DFT results

a mean-field microkinetic model on optB88-vdW//rev-vdW-DF2 (worse than guessing on published processes) run on thermal ALD of iridium films on Ir(111) from the β-diketonate precursor Ir(acac)(CO)2 with O2 as the second reactant, doses: 10 Pa for 2 s then 100 Pa for 10 s, with 5 s purges, acac: acetylacetonate (remark: this model missed its lab check; the model has no sink for the precursor's carbon, so any that stays limits growth) finished: lowest temperature of the ALD window (scanned from 50 to 400 °C) = 250 °C
a mean-field microkinetic model on r2SCAN+rVV10//rev-vdW-DF2 (worse than guessing on published processes) run on thermal ALD of CoAl on Al/Co-terminated CoAl(110) from CoCl2, then Al(N(CH3)2)3, then H2, doses: 10 Pa for 2 s then 100 Pa for 10 s then 100 Pa for 10 s, with 5 s purges (remark: this model missed its lab check; growth from the precursor alone may be false; the slab's lower magnetic state isn't used; a dose's limit may be the assumed depth at some temperatures) finished: lowest temperature of the ALD window (scanned from 50 to 400 °C) = 225 °C, highest temperature of the ALD window (scanned from 50 to 400 °C) = 225 °C
a mean-field microkinetic model on RPBE//rev-vdW-DF2 (worse than guessing on published processes) run on thermal ALD of Rh on Rh(111) from Rh(EtCp)(CO)2, then HI, then H2, doses: 10 Pa for 2 s then 100 Pa for 10 s then 100 Pa for 10 s, with 5 s purges (remark: this model missed its lab check; the model has no sink for the precursor's carbon, so any that stays limits growth; near this end, may be a numerical spike; near this end, growth that counts as self-limited may still rise with the dose) finished: lowest temperature of the ALD window (scanned from 50 to 400 °C) = 125 °C
a mean-field microkinetic model on optB88-vdW//rev-vdW-DF2 (worse than guessing on published processes) run on plasma-free ALD of Ru on Ru(0001) with Ru(CH2=CHCH=CH2)(C6H5C2H5) dosed first and O3 second, doses: 10 Pa for 2 s then 100 Pa for 10 s, with 5 s purges, PhEt: ethylbenzene (remark: this model missed its lab check; the precursor already loosens a ligand as it lands; the model has no sink for the precursor's carbon, so any that stays limits growth) finished: lowest temperature of the ALD window (scanned from 50 to 400 °C) = 350 °C
a mean-field microkinetic model on RPBE//rev-vdW-DF2 (worse than guessing on published processes) run on Mo growth on Mo(110) by thermal ALD with Mo(C5H5)(CO)2(NO) as the precursor and O3 followed by H2 as co-reactants, doses: 10 Pa for 2 s then 100 Pa for 10 s then 100 Pa for 10 s, with 5 s purges (remark: this model missed its lab check; the model has no sink for the precursor's carbon, so any that stays limits growth; saturation is unsure, as dense layers rebuild the surface; near this end, the cycles swing, perhaps falsely, and their mean is taken) finished: lowest temperature of the ALD window (scanned from 50 to 400 °C) = 300 °C
a mean-field microkinetic model on rev-vdW-DF2 (worse than guessing on published processes) run on thermal ALD of Ni2Si on Ni-terminated δ-Ni2Si(100) (axes b < a < c) from NiCl2, then SiCl4, then H2, doses: 10 Pa for 2 s then 100 Pa for 10 s then 100 Pa for 10 s, with 5 s purges (remark: this model missed its lab check; growth from the precursor alone may be false; rests on which adsorbates are assumed to crowd each other; the precursor would condense; the film may be impure; by-products leave only because the model's crowding weakens their binding; near this end, growth may be false, as a reactant would probably just condense) finished: lowest temperature of the ALD window (scanned from 50 to 400 °C) = 125 °C, highest temperature of the ALD window (scanned from 50 to 400 °C) = 150 °C
a mean-field microkinetic model on rev-vdW-DF2 (worse than guessing on published processes) run on thermal ALD recipe for CoSi2 that doses Co(Me-amd)2 and then SiH3Cl onto the Si-terminated CoSi2(111) substrate, doses: 10 Pa for 2 s then 100 Pa for 10 s, with 5 s purges, Me-amd: N,N'-dimethylacetamidinate (remark: this model missed its lab check; growth from the precursor alone may be false; the precursor already loosens a ligand as it lands; the model has no sink for the precursor's carbon, so any that stays limits growth; some by-products' volatility is assumed; saturation is unsure, as dense layers rebuild the surface; rests on which adsorbates are assumed to crowd each other; the precursor may go on decomposing, so the real window may end far lower; the film may be impure; a dose's limit may be the assumed depth at some temperatures) finished: lowest temperature of the ALD window (scanned from 50 to 400 °C) = 300 °C
a mean-field microkinetic model on r2SCAN+rVV10//rev-vdW-DF2 (worse than guessing on published processes) run on thermally activated (plasma-free) ALD of MoSi2 on tetragonal MoSi2(112) with Si termination, half-cycles in the order MoI4, Si2H6, doses: 10 Pa for 2 s then 100 Pa for 10 s, with 5 s purges (remark: this model missed its lab check; growth from the precursor alone may be false; some by-products' volatility is assumed; saturation is unsure, as dense layers rebuild the surface; a dose's limit may be the assumed depth at some temperatures) finished: lowest temperature of the ALD window (scanned from 50 to 400 °C) = 225 °C, highest temperature of the ALD window (scanned from 50 to 400 °C) = 400 °C